## HgLiRbSe2 in I-4m2
DFT (PBEsol) results
elastic stiffness coefficient c13: 14.01 GPa
elastic stiffness coefficient c33: 37.14 GPa
elastic stiffness coefficient c44: 9.19 GPa
Poisson's ratio (Hill): 0.278
aggregate compressional wave velocity V_P: 2.710 km/s
transverse wave speed c_T in a polycrystalline solid: 1.503 km/s